{"compound": "Pb6Se2STe3", "space_group": "Cm, monoclinic", "method": "PET-MAD-S 1.6 (machine-learned potential)", "heat of formation [eV/atom]": -0.6}
{"compound": "Sc2GaN3", "space_group": "I4/mmm", "method": "GGA-PBEsol", "heat of formation [eV/atom]": -1.4}